Calculated properties

## ZnInNO [Pmc21], (010) surface, 11.6 Å film
r2SCAN+D4 results
IP: 5.58 eV

## orthorhombic W4Mo4Cr [Fmmm], (100) surface plane, 8.8 Å film
DFT-HSE06 results
electron work function: 4.82 eV